Simulation summary

C54 TiSi2 with Ru substituted on Ti sites at the (131) twin boundary, most stable site, one solute atom per 0.73 nm², with a the shortest axis and c the longest; DFT-r2SCAN; r_min(Ru–Si) measured from the solute 2.43 Å; r_min(Ru–Ti) measured from the solute 3.08 Å; atoms-in-molecules (AIM) charge of the Ru solute atom -0.90 e; Voronoi atomic volume of segregated Ru 13.3 Å3